DFT results

film of crystalline NbC on a-Al2O3, with 4.5 interfacial O atoms per nm² / r²SCAN with HSE06 band edges (remark: a learned potential made the glass; doubtful) / p-SBH: 4.147 eV
P63/mmc Zn(0001) contact on R-3m CuCrO2(11-20) / r²SCAN+rVV10 with HSE06 band edges (remark: this method failed a lab check: a barrier's change between two metals on one substrate) / n-SBH: 1.77 eV / p-SBH: 1.49 eV
Fm-3m HfN(100) on F-43m AlAs(110) / r²SCAN+rVV10 (remark: this method failed a lab check: work of separation) / W_sep: 1.49 J m⁻²
interface of ZnCdS (81.25% Zn) with ZnSeTe (25% Te) on GaAs(001) / HSE06+SOC / conduction band step from Zn0.8125Cd0.1875S to ZnSe0.75Te0.25: 0.097 eV / valence band step from ZnSe0.75Te0.25 to Zn0.8125Cd0.1875S: -0.951 eV / computed energy gap of Zn0.8125Cd0.1875S: 2.786 eV / computed energy gap of ZnSe0.75Te0.25: 1.932 eV
Si(100)–TaSi2 interface, with Te segregated at the interface / r2SCAN meta-GGA / interface energy per unit area: 1.64 J m⁻²
Pm-3m LaMg(100) on P4/nmm ZrSiSe(001) / r²SCAN+rVV10 / W_sep: 1.60 J m⁻² / minimum distance across the interface d_min: 2.93 Å / work function difference (LaMg minus ZrSiSe): -2.39 eV
Pmmm KAuO2(010) covered by Fm-3m ThSe(100) / r²SCAN+rVV10 (remark: this method failed a lab check: work of separation) / W_sep: 0.21 J m⁻²
film of PtSr on a-HfSiO4 / r²SCAN with HSE06 band edges (remark: a learned potential made the glass; doubtful) / p-SBH: 5.045 eV
interface of AlAsSb (50% Sb) with Al0.25Ga0.75As0.25Sb0.75 on InP(001) / HSE06+SOC / conduction band step from AlAs0.5Sb0.5 to Al0.25Ga0.75As0.25Sb0.75: 0.036 eV / valence band step from Al0.25Ga0.75As0.25Sb0.75 to AlAs0.5Sb0.5: -0.604 eV / computed energy gap of AlAs0.5Sb0.5: 1.566 eV / computed energy gap of Al0.25Ga0.75As0.25Sb0.75: 0.999 eV
SiGe(110)–PtSn2 interface / r2SCAN meta-GGA / interface energy per unit area: 0.70 J m⁻²
I4/mmm Na4OI2(001) covered by P4/mmm BaNb7O9(001) / r²SCAN+rVV10 / minimum distance across the interface d_min: 2.93 Å / interface dipole potential: 0.06 eV
La in place of Co at the interface of CoSi2(001) on Si(001), sevenfold, 1.69×10¹⁴ per cm² / HSE06 hybrid DFT (remark: another sort of site lies lower; the contact is strongly strained; an idealized interface; the same calculation in r2SCAN failed its lab check) / relative energy of the impurity substituting for Co at the interface, referenced to the main interface site: 0.00 eV / energy change on moving from the main interface site to an interstitial site in the interface: -0.01 eV / energy for Co-site substitution in the CoSi2 interior with respect to the main interfacial site: 5.52 eV
AlN(000-1)–Ni2In interface / r²SCAN with HSE06 band edges (remark: this method failed its lab check) / n-SBH: 3.44 eV / p-SBH: 2.17 eV
P4/ncc Sr3SiO5(101) covered by Pm-3n W(111) / r²SCAN+rVV10 (remark: this method failed a lab check: work of separation) / W_sep: 2.32 J m⁻²
bilayer with MoSSe on top of PtSSe / HSE06 with r²SCAN's spin-orbit shift / computed energy gap of PtSSe: 2.111 eV / computed energy gap of MoSSe: 1.938 eV
amorphous Mg0.8Ti0.2O0.87N0.22 on GaSb / r²SCAN with hybrid band edges (remark: a learned potential made the glass; this method failed its lab check) / conduction-band offset ΔEc (Mg0.8Ti0.2O0.87N0.22 relative to GaSb): 1.686 eV / valence-band offset ΔEv (hole barrier): 2.619 eV
Hf2Ni on GaP(001) / r²SCAN with HSE06 band edges (remark: this method failed its lab check) / n-SBH: 1.04 eV / p-SBH: 1.20 eV
Sn(100)/TiO2(001) (anatase structure) / r²SCAN+rVV10 / interfacial distance: 1.95 Å
Fm-3m TmN(100) covered by Fm-3m SnTe(100) / r²SCAN+rVV10 / W_sep: 0.73 J m⁻² / minimum distance across the interface d_min: 2.22 Å / interface dipole potential: 0.86 eV
P-3m1 ZrTe2(0001) covered by P63/mmc VP(10-10) / r²SCAN+rVV10 / W_sep: 0.34 J m⁻² / minimum distance across the interface d_min: 2.87 Å / work function difference (VP minus ZrTe2): -0.12 eV
film of crystalline AlTi on a-HfO2, with 2 interfacial O atoms per nm² / r²SCAN with HSE06 band edges (remark: a learned potential made the glass; doubtful) / p-SBH: 4.279 eV
C2/m SrBi2O4(100) on R32 Ga7Te10(01-12) / r²SCAN+rVV10 with HSE06 band edges / valence band step from Ga7Te10 to SrBi2O4: -1.32 eV / conduction band step from Ga7Te10 to SrBi2O4: 0.73 eV
interface of BiAl0.5Sc0.5O3 with Ba0.5Ca0.5Hf0.25Ti0.75O3 on BiAl0.5Sc0.5O3(001) / a dielectric-dependent hybrid+SOC (remark: this method failed a lab check: barrier for electrons) / conduction band step from BiAl0.5Sc0.5O3 to Ba0.5Ca0.5Hf0.25Ti0.75O3: -0.801 eV
I-42d ZnGeAs2(110) on P-4m2 Ga2AsP(112) [zincblende (110)], fit 2 / r²SCAN+rVV10 with HSE06 band edges (remark: not checked against measurements) / valence band step from Ga2AsP to ZnGeAs2: 0.28 eV / conduction band step from Ga2AsP to ZnGeAs2: -0.45 eV